First-principles data

Q: What does HSE06 give for Os on Al's site in wurtzite AlN (P63mc) (charge -1, spin 1, about C3v symmetry, nucleus: Al with 4 N at 1.88 to 1.90 Å, 5.42 Å from the atom with the most spin, mean of 3 alike) (remark: the isotropic part lacks core polarization)?
A: The isotropic hyperfine parameter a for ²⁷Al is 1.87 MHz and the ²⁷Al dipolar hyperfine coupling b (A_∥ = a_iso + 2b) is 0.19 MHz.